Calculations on CH3CH(CH3)NCHCH3 on the Al/Cu-terminated η2-CuAl(001) surface, with a the longest and b the shortest cell axis with optB88-vdW//rev-vdW-DF2 (remark: the same calculation in rev-vdW-DF2 missed its lab check on binding energies) yield a harmonic free energy of adsorption at 10 Pa (200 °C) of -0.46 eV, a harmonic free energy of adsorption at 10 Pa (300 °C) of -0.17 eV and a harmonic free energy of adsorption at 10 Pa (400 °C) of 0.13 eV.
Calculations on SiHI3/HfSi(210) (Si termination, lattice parameters b < c < a) with r2SCAN+rVV10//rev-vdW-DF2 (remark: the same calculation in rev-vdW-DF2 missed its lab check on binding energies; an adsorbate has partly split; some starts fell apart, so it may be short-lived) yield a harmonic free energy of adsorption at 10 Pa (200 °C) of -1.18 eV, a harmonic free energy of adsorption at 10 Pa (300 °C) of -0.91 eV and a harmonic free energy of adsorption at 10 Pa (400 °C) of -0.65 eV.
Calculations on AlBrCl2 adsorbed on Al-terminated D023-ZrAl3(110) with optB88-vdW//rev-vdW-DF2 (remark: the same calculation in rev-vdW-DF2 missed its lab check on binding energies) yield a harmonic free energy of adsorption at 10 Pa (200 °C) of -0.92 eV, a harmonic free energy of adsorption at 10 Pa (300 °C) of -0.66 eV and a harmonic free energy of adsorption at 10 Pa (400 °C) of -0.40 eV.
Calculations on AlF3* on Al-terminated Ni2Al3(10-11) with RPBE//rev-vdW-DF2 (remark: the same calculation in rev-vdW-DF2 missed its lab check on binding energies) yield a harmonic free energy of adsorption at 10 Pa (200 °C) of -0.79 eV, a harmonic free energy of adsorption at 10 Pa (300 °C) of -0.53 eV and a harmonic free energy of adsorption at 10 Pa (400 °C) of -0.28 eV.
Calculations on SiBr3CH3* on Si-terminated Mo5Si3(110) with rev-vdW-DF2 (remark: this method missed its lab check on binding energies; an adsorbed state has a lower form, perhaps behind a barrier) yield a harmonic free energy of adsorption at 10 Pa (200 °C) of 0.81 eV, a harmonic free energy of adsorption at 10 Pa (300 °C) of 1.07 eV and a harmonic free energy of adsorption at 10 Pa (400 °C) of 1.32 eV.
With optB88-vdW//rev-vdW-DF2, we obtain for CH4* on Al/Ru-terminated RuAl(110) (remark: the same calculation in rev-vdW-DF2 missed its lab check on binding energies) a harmonic free energy of adsorption at 10 Pa (200 °C) of 0.63 eV, a harmonic free energy of adsorption at 10 Pa (300 °C) of 0.80 eV and a harmonic free energy of adsorption at 10 Pa (400 °C) of 0.96 eV.
Calculations on ZrF3 adsorbed on Si-terminated ZrSi2(021) (axes c < a < b) with optB88-vdW//rev-vdW-DF2 (remark: the same calculation in rev-vdW-DF2 missed its lab check on binding energies) yield a harmonic free energy of adsorption at 10 Pa (200 °C) of -1.62 eV, a harmonic free energy of adsorption at 10 Pa (300 °C) of -1.34 eV and a harmonic free energy of adsorption at 10 Pa (400 °C) of -1.06 eV.
With r2SCAN+rVV10//rev-vdW-DF2, we obtain for AlI3 adsorbed on Al/Cu-terminated θ-CuAl2(101) (remark: the same calculation in rev-vdW-DF2 missed its lab check on binding energies) a harmonic free energy of adsorption at 10 Pa (200 °C) of -0.83 eV, a harmonic free energy of adsorption at 10 Pa (300 °C) of -0.57 eV and a harmonic free energy of adsorption at 10 Pa (400 °C) of -0.32 eV.